When cleavage through a sheet of Mo on Cu sites in the (100) plane of copper (Fm-3m) (3.92 Mo atoms/nm² (1 per 4 primitive surface cells), charge-neutral supercell, cleaved between atomic layers 1.79 Å apart) is calculated with DFT (r2SCAN), the maximum atomic moment m_max at a rigid cleavage opening of 0.45 Å is 1.03 μB, the maximum atomic moment m_max at a rigid cleavage opening of 0.59 Å is 1.17 μB, the maximum atomic moment m_max at a rigid cleavage opening of 0.65 Å is 1.23 μB, the maximum atomic moment m_max at a rigid cleavage opening of 0.9 Å is 1.46 μB, the maximum atomic moment m_max at a rigid cleavage opening of 1.4 Å is 1.78 μB and the maximum atomic moment m_max at a rigid cleavage opening of 2.2 Å is 1.93 μB. We ran transition-state theory on r²SCAN+rVV10 on the reaction N-SiH2(NEt2)* + NH2 → N-SiH2(NH2)* + NEt2 (ligand's substitution by a radical; following N-H* + SiH2(NEt2)2 → N-SiH2(NEt2)* + HNEt2; the grafted Si is bonded to one NH of the surface) on (0001) surface of β-Si3N4 covered by 6.0 NH2 and 6.0 NH per nm² (surface cell area 1.50 nm²) (remark: not checked against measurements) and found that its log10 kIS→TS (k in s⁻¹, IS = start of the path) at 300 °C is 9.1 and its log10 kIS→TS (k in s⁻¹, IS = start of the path) at 400 °C is 9.4.